DFT results

CaBe(CO3)2 (C222_1) by the Bethe-Salpeter equation (on r2SCAN's bands) → Bethe-Salpeter binding energy Eb of the first singlet exciton 3.073 eV, energy separation from S1 to the first bright excitonic state 1596 meV, E(S1) − E(T1) 284.5 meV
LiBeBN2 (Cmme) by r2SCAN → calculated minimum direct band gap 4.38 eV
BaRh2Sb (P6_3/mmc) by r2SCAN+rVV10 → E_form -0.6 eV atom⁻¹
LaHBr2 (P6_3/mmc) by r2SCAN+rVV10 → E_form -1.8 eV atom⁻¹
Li3CaMg2N3 (R3m) by r2SCAN → E_form -0.7 eV atom⁻¹
Ti8Co16Ga3Ge4C2 (R-3m) by r2SCAN → net spin moment 0.5 μB per atom
MgMnSn (P4/nmm) by HSE06 → calculated E_gap 0.0 eV
VCo5Ni2 (Pmmm), double counting: fixed, kelvin: 600 by PBEsol+DMFT at 600 K with a fixed double counting → magnetic-ion character at the poorer band edge in DMFT, set to 0 if gapless or if a wide band determines the gap 0.0 %
BaTa2O6 (Cmcm) by r2SCAN → volume 15 Å3/atom
NiCoFeO4 (P4_122) by r2SCAN+U → E_form -1.4 eV atom⁻¹
Li2Cu2ZnTe3 (P6_3mc) by r2SCAN → E_form -0.6 eV atom⁻¹
CoHfGeTe2 (P4/nmm) by r2SCAN → mass density 7.82 g/cm3, formation energy with respect to competing phases 184 meV per atom, cohesive energy (E_coh) 4.36 eV atom⁻¹, density of states at the Fermi level 0.39 per eV per atom
Hf3GeB4 (P-6m2) by PBE → mass density 11.06 g/cm3, formation energy with respect to competing phases 33 meV per atom, cohesive energy (E_coh) 6.88 eV atom⁻¹, density of states at the Fermi level 0.19 per eV per atom
MnGaO2(OH)2 (Fdd2) by r2SCAN+U → formation energy with respect to competing phases 32 meV per atom
V2CrIr4Zn (P4/mmm) by r2SCAN → net spin moment 0.0 μB per atom
cubic CsClO4 (F-43m) by HSE06 → calculated minimum direct band gap 7.39 eV
V2(BO3)(CO3) (P2/c) by r2SCAN → mass density 3.95 g/cm3, cohesive energy (E_coh) 6.26 eV atom⁻¹, density of states at the Fermi level 0.12 per eV per atom
Ca2ScTaO6 (P21/c) by r2SCAN → mass density 5.48 g/cm3, formation energy with respect to competing phases -31 meV per atom, cohesive energy (E_coh) 6.82 eV atom⁻¹
SbBO4 (I4_1/amd) by r2SCAN → volume 9 Å3/atom
BiSb3O8 (C2), gap: HSE06, wavelength: 589, thickness: 500 by r2SCAN+rVV10 → calculated EP at the smallest direct gap 0.18 eV
inverse spinel NiIn2S4 (Imma) by PBE → calculated E_gap 0.3 eV
Ge2RuI6 (C2/m) by HSE06 → calculated minimum direct band gap 1.52 eV
SrBe4O5 (C2) by r2SCAN → r2SCAN electronic dielectric constant 2.94
Pb2TeBr2 (R-3m) by vdW-DF-cx → volume 35 Å3/atom